1. W2NbCN2 in P3m1: PET-OMAD-S (machine-learned potential) bulk modulus B 337 GPa